Computed values

SnGa₂CdP₄ (P4̄2m) by r²SCAN -> density 4.52 g/cm³, energy above competing phases 43 meV/atom, cohesive energy 3.25 eV/atom